Formula  Space group  System  Functional  Energy relative to the unstrained cell [meV/atom]  Mean in-plane stress, positive in tension [GPa]
AlAsO4  I-4  +3% (001) biaxial strain  PBEsol  2.985  0.992